DFT results

BaCeN2 (space group No. 194) | r2SCAN | G-modulus 44 GPa | E-modulus 116 GPa